First-principles data

Formula & Space group & Theory & Shear modulus [GPa] & Young's modulus [GPa] \\
\hline
Ge$_{5}$Se$_{4}$S & No. 12 & r2SCAN+rVV10 & 51 & 122 \\